Calculated properties

monoclinic Cu2MgSiSeSTe2 (Cm) by PBEsol → modulus of rigidity (Hill average) 22.92 GPa, aggregate Young's modulus Y (VRH) 61.13 GPa, largest normal-mode wavenumber at the simulation cell's Brillouin-zone center 428.9 cm-1, mixing energy relative to Cu2MgSiSe2Te2 and Cu2MgSiS2Te2 in the Fmm2 structure -0.875 meV per atom, ν (Hill average) 0.334, speed of sound (longitudinal, polycrystalline) 4.341 km/s